Simulation summary

[DFT (r2SCAN)] rhombohedral NaScS2 (R-3m, rhombohedral): shear modulus μ = 38.8 GPa, Young modulus = 95 GPa
[PBEsol+DMFT at 600 K with a fixed double counting, paramagnetic] MnPd3H (Pm-3m), double counting: fixed, kelvin: 600: paramagnetic DMFT band gap = 0.0 eV, long-time local moment from DMFT = 4.3 μ_B, instantaneous local moment from dynamical mean-field theory = 4.37 μ_B
[DFT (r2SCAN)] monoclinic CaFe5As3 (P21/m, monoclinic): total magnetic moment per atom = 0.98 μB/atom
[hybrid DFT (HSE06)] orthorhombic Cs2Ni3Sb4 (Cmcm, orthorhombic): calculated VBM–CBM gap = 0.00 eV